Calculated properties

zinc-blende GaAs (F-43m), interstitial N, charge 0, spin 1/2, about C2v symmetry, nucleus: As with 1 N at 1.78 Å and 2 Ga at 2.41 Å, with the most spin | HSE06 | quadrupole coupling eQVzz/h of ⁷⁵As -98.4 MHz | field-gradient asymmetry η 0.30 | net spin on the atom (in its Voronoi cell) 0.661 electrons | net s spin on the atom (in its PAW sphere) 0.011 electrons | net p spin on the atom (in its PAW sphere) 0.328 electrons | net d spin on the atom (in its PAW sphere) 0.001 electrons